When the aqueous cleavage of the Ge-Ge bond of GeH2(GeH3)-GeH3 (a cluster model of germanium) by water (helped by F⁻) (3 further explicit waters, etchant at 1 mol/L, direct path with no adduct) is calculated with r2SCAN-D4/SMD//B3LYP-D4 (remark: this method missed its lab check; the change with temperature is unreliable; ωB97M-V's barriers for Ge and SiGe are far above those from measured etch rates), the log10 of the reaction rate per bond in 1/s from the Eyring equation at 80 °C with 1 M etchant is -10.2. We ran LC-ωPBE-D3(BJ)/SMD//B3LYP-D4 on the aqueous cleavage of the Si-O bond of Si(OSi(OH)3)2F-OSi(OH)3 (a cluster model of SiO2) by acid hydrolysis with H3O⁺ (explicit solvation by 3 further H2O, 1 mol dm⁻³ etchant, by an associative mechanism) (remark: this method missed its lab check; the change with temperature is unreliable; probably too high, as the hydronium must stay beside the bond) and found that its log10 of the reaction rate per bond in 1/s from the Eyring equation at 80 °C with 1 M etchant is -2.6 and its log10 of the reaction rate per bond in 1/s from the Eyring equation at 160 °C with 1 M etchant is -1.7. When H2PO4⁻-mediated hydrolysis of the Si–O linkage in the SiO2 model compound Si(OH)3-OSi(OH)3 under aqueous conditions (explicit solvation by 3 further H2O, 1 mol dm⁻³ etchant, by an associative mechanism) is calculated with ωB97M-V/C-PCM//B3LYP-D4 (remark: this method missed its lab check; the change with temperature is unreliable), the log10 of the reaction rate per bond in 1/s from the Eyring equation at 80 °C with 1 M etchant is 2.5 and the log10 of the reaction rate per bond in 1/s from the Eyring equation at 160 °C with 1 M etchant is 3.9. We ran DLPNO-CCSD(T)/CBS//B3LYP-D4 plus ωB97M-V/SMD solvation on the aqueous cleavage of the Si-H bond of SiH2(GeH3)-H (a cluster model of SiGe) by water (3 further explicit waters, in pure water, direct path with no adduct) (remark: this method missed its lab check; the change with temperature is unreliable) and found that its log10 of the per-bond transition state theory rate in s⁻¹ at 80 °C in pure H2O is -10.0 and its log10 of the per-bond transition state theory rate in s⁻¹ at 160 °C in pure H2O is -7.3. We ran r2SCAN-D4/SMD//B3LYP-D4 on the aqueous cleavage of the Si-O bond of Si(OSiH3)F2-OSiH3 (a cluster model of SiO2) by HF2⁻ with NH4⁺ (3 further explicit waters, etchant at 1 mol/L, its parts already together, associative path) (remark: this method missed its lab check; the change with temperature is unreliable) and found that its log10 of the per-bond transition state theory rate in s⁻¹ at 80 °C with 1 M preformed etchant complex is 8.0. When the Si-Si cleavage step in aqueous OH⁻ etching of the silicon beneath the native oxide (modeled with the Si(OSiH3)3-SiH3 cluster) (explicit solvation by 3 further H2O, 1 mol dm⁻³ etchant, by an associative mechanism) is calculated with PBE0-D3(BJ)/SMD//B3LYP-D4 (remark: this method missed its lab check; the change with temperature is unreliable), the log10 of the reaction rate per bond in 1/s from the Eyring equation at 80 °C with 1 M etchant is 4.2. When the aqueous cleavage of the Zr-O bond of ZrF3-OZr(OH)3 (a cluster model of ZrO2) by HCl (3 further explicit waters, etchant at 1 mol/L, its parts already together, a path on which the metal first binds the new group) is calculated with r2SCAN-D4/SMD//B3LYP-D4 (remark: this method missed its lab check; the change with temperature is unreliable; the metal has fewer neighbors than in many solids, so may react far more easily than its film; the metal may hold too few waters; ωB97M-V's barriers on metals are below measured ones; forms with a further bridge, which can be much lower, were left out), the log10 of the per-bond transition state theory rate in s⁻¹ at 80 °C with 1 M preformed etchant complex is 4.3. When the cleavage of the Ge–O bond by H2O2 (O–O bond retained) in water for the Ge(OGeH3)(OH)2-OGeH3 cluster model of GeO2 (explicit solvation by 3 further H2O, 1 mol dm⁻³ etchant, by an associative mechanism) is calculated with PBE0-D3(BJ)/SMD//B3LYP-D4 (remark: this method missed its lab check; the change with temperature is unreliable; a lower path may exist), the log10 of the reaction rate per bond in 1/s from the Eyring equation at 80 °C with 1 M etchant is 0.1. When the aqueous cleavage of the Ge-O bond of Ge(OH)F2-OGe(OH)3 (a cluster model of GeO2) by HF2⁻ (3 further explicit waters, etchant at 1 mol/L, associative path) is calculated with ωB97M-V/C-PCM//B3LYP-D4 (remark: this method missed its lab check; the change with temperature is unreliable), the log10 of the reaction rate per bond in 1/s from the Eyring equation at 80 °C with 1 M etchant is 7.4. When the aqueous cleavage of the Sn-O bond of Sn(OH)3-OSn(OH)3 (a cluster model of SnO2) by HF2⁻ (no further explicit waters, etchant at 1 mol/L, a path on which the metal first binds the new group) is calculated with ωB97M-V/C-PCM//B3LYP-D4 (remark: this method missed its lab check; the change with temperature is unreliable; the metal has fewer neighbors than in many solids, so may react far more easily than its film; the metal may hold too few waters; with so few waters the separated reactants lie too high, so the etchant seems too reactive; ωB97M-V's barriers on metals are below measured ones; forms with a further bridge, which can be much lower, were left out), the log10 of the reaction rate per bond in 1/s from the Eyring equation at 80 °C with 1 M etchant is -4.8. We ran ωB97M-V/C-PCM//B3LYP-D4 on Si-O scission by HF with H3O⁺ (aqueous, HSQ cluster model SiH3-OSiH3) (microsolvated by 3 additional H2O, c(preassociated etchant) = 1 mol/L, associative path) (remark: this method missed its lab check; the change with temperature is unreliable) and found that its log10 of the per-bond transition state theory rate in s⁻¹ at 80 °C with 1 M preformed etchant complex is 1.8. We ran ωB97M-V/C-PCM//B3LYP-D4 on the splitting of the SiH-Si bond by OH⁻ at a (111)-type corner atom of a water-solvated ten-atom silicon cage with dangling bonds saturated by hydrogen (adduct-free direct pathway, 1 M etchant, 3 added explicit waters) (remark: this method missed its lab check; the change with temperature is unreliable) and found that its log10 of the reaction rate per bond in 1/s from the Eyring equation at 80 °C with 1 M etchant is 1.6. We ran LC-ωPBE-D3(BJ)/SMD//B3LYP-D4 on H3PO4 attack on a Si(NH2)3-NHBH2 cluster representing SiBN with Si–N bond rupture in aqueous medium (explicit solvation by 3 further H2O, 1 mol dm⁻³ etchant, by an associative mechanism) (remark: this method missed its lab check; the change with temperature is unreliable; probably overstates the barrier, as another protonated group would leave first; ωB97M-V's Si-N barriers are far below those from measured etch rates) and found that its log10 of the reaction rate per bond in 1/s from the Eyring equation at 80 °C with 1 M etchant is -1.7 and its log10 of the reaction rate per bond in 1/s from the Eyring equation at 160 °C with 1 M etchant is 1.1. When HF attack on an Al(OH)2(H2O)-SbH2 cluster representing AlSb with Al–Sb bond rupture in aqueous medium (3 additional explicit water molecules, 1 M etchant, pathway in which the metal first binds the incoming group) is calculated with r2SCAN-D4/SMD//B3LYP-D4 (remark: this method missed its lab check; the change with temperature is unreliable; the metal has fewer neighbors than in many solids, so may react far more easily than its film; the metal may hold too few waters; ωB97M-V's barriers on metals are below measured ones), the log10 of the reaction rate per bond in 1/s from the Eyring equation at 80 °C with 1 M etchant is 7.2. When H3O⁺-assisted cleavage of the Ga–N bond by HF in water for the Ga(OH)2(H2O)-NHGa(OH)2(H2O) cluster model of GaN (with 3 extra waters treated explicitly, 1 mol L⁻¹ preassembled etchant, metal first coordinates the incoming group) is calculated with r2SCAN-D4/SMD//B3LYP-D4 (remark: this method missed its lab check; the change with temperature is unreliable; the metal has fewer neighbors than in many solids, so may react far more easily than its film; the metal may hold too few waters; ωB97M-V's barriers on metals are below measured ones; forms with a further bridge, which can be much lower, were left out), the log10 of the per-bond transition state theory rate in s⁻¹ at 80 °C with 1 M preformed etchant complex is 1.4. We ran ωB97M-V/C-PCM//B3LYP-D4 on the aqueous cleavage of the Sc-O bond of Sc(OH)2(H2O)-OSc(OH)2(H2O) (a cluster model of Sc2O3) by H2O2 (keeping its O-O bond) (3 further explicit waters, etchant at 1 mol/L, a path on which the metal first binds the new group) (remark: this method missed its lab check; the change with temperature is unreliable; the metal has fewer neighbors than in many solids, so may react far more easily than its film; the metal may hold too few waters; ωB97M-V's barriers on metals are below measured ones; forms with a further bridge, which can be much lower, were left out) and found that its log10 of the reaction rate per bond in 1/s from the Eyring equation at 80 °C with 1 M etchant is 5.9. We ran r2SCAN-D4/SMD//B3LYP-D4 on the aqueous cleavage of the Si-O bond of Si(OH)3-OH by two HF (microsolvated by 3 additional H2O, c(preassociated etchant) = 1 mol/L, associative path) (remark: this method missed its lab check; the change with temperature is unreliable) and found that its log10 of the per-bond transition state theory rate in s⁻¹ at 80 °C with 1 M preformed etchant complex is 3.9. When the aqueous cleavage of the Si-O bond of SiF3-OSO2OH (a cluster model of SiO2 in sulfuric acid) by water (helped by H3PO4) (explicit solvation by 3 further H2O, 1 mol dm⁻³ etchant, by an associative mechanism) is calculated with r2SCAN-D4/SMD//B3LYP-D4 (remark: this method missed its lab check; the change with temperature is unreliable; a lower path may exist), the log10 of the reaction rate per bond in 1/s from the Eyring equation at 80 °C with 1 M etchant is 8.0 and the log10 of the reaction rate per bond in 1/s from the Eyring equation at 160 °C with 1 M etchant is 9.1. When the aqueous reaction between the OH⁻ anion and Si(OH)F2-H that breaks the Si–H bond (explicit solvation by 3 further H2O, 1 mol dm⁻³ etchant, by an associative mechanism) is calculated with LC-ωPBE-D3(BJ)/SMD//B3LYP-D4 (remark: this method missed its lab check; the change with temperature is unreliable), the log10 of the reaction rate per bond in 1/s from the Eyring equation at 80 °C with 1 M etchant is 1.8. We ran LC-ωPBE-D3(BJ)/SMD//B3LYP-D4 on the aqueous cleavage of the Si-C bond of SiF3-CH3 (a cluster model of a low-k organosilicate) by acid hydrolysis with H3O⁺ (6 further explicit waters, etchant at 1 mol/L, associative path) (remark: this method missed its lab check; the change with temperature is unreliable; probably too high, as the hydronium must stay beside the bond) and found that its log10 of the reaction rate per bond in 1/s from the Eyring equation at 80 °C with 1 M etchant is -11.7 and its log10 of the reaction rate per bond in 1/s from the Eyring equation at 160 °C with 1 M etchant is -9.0. We ran ωB97M-V/C-PCM//B3LYP-D4 on HCl attack on an Al(OH)2(H2O)-SbH2 cluster representing AlSb with Al–Sb bond rupture in aqueous medium (with 3 extra waters treated explicitly, 1 mol L⁻¹ preassembled etchant, metal first coordinates the incoming group) (remark: this method missed its lab check; the change with temperature is unreliable; the metal has fewer neighbors than in many solids, so may react far more easily than its film; the metal may hold too few waters; ωB97M-V's barriers on metals are below measured ones) and found that its log10 of the per-bond transition state theory rate in s⁻¹ at 80 °C with 1 M preformed etchant complex is 7.1. We ran r2SCAN-D4/SMD//B3LYP-D4 on Si–H bond cleavage in the silicon cluster model SiH(SiH3)2-H by HF2⁻ in aqueous solution (explicit solvation by 6 further H2O, 1 mol dm⁻³ etchant, by an associative mechanism) (remark: this method missed its lab check; the change with temperature is unreliable) and found that its log10 of the reaction rate per bond in 1/s from the Eyring equation at 80 °C with 1 M etchant is -1.0. When Al–N bond cleavage by aqueous H3PO4 in [Al(OH)3–NH2]⁻ (a cluster model of AlN in alkaline solution) (3 additional explicit water molecules, 1 M etchant, pathway in which the metal first binds the incoming group) is calculated with PBE0-D3(BJ)/SMD//B3LYP-D4 (remark: this method missed its lab check; the change with temperature is unreliable; the metal has fewer neighbors than in many solids, so may react far more easily than its film; the metal may hold too few waters; ωB97M-V's barriers on metals are below measured ones), the log10 of the reaction rate per bond in 1/s from the Eyring equation at 80 °C with 1 M etchant is 9.7 and the log10 of the reaction rate per bond in 1/s from the Eyring equation at 160 °C with 1 M etchant is 10.6. We ran ωB97M-V/C-PCM//B3LYP-D4 on borosilicate glass B-O scission by H2SO4 (aqueous, cluster model B(OH)2-OSi(OH)3) (microsolvated by 3 additional H2O, c(preassociated etchant) = 1 mol/L, associative path) (remark: this method missed its lab check; the change with temperature is unreliable) and found that its log10 of the per-bond transition state theory rate in s⁻¹ at 80 °C with 1 M preformed etchant complex is 2.2 and its log10 of the per-bond transition state theory rate in s⁻¹ at 160 °C with 1 M preformed etchant complex is 2.1.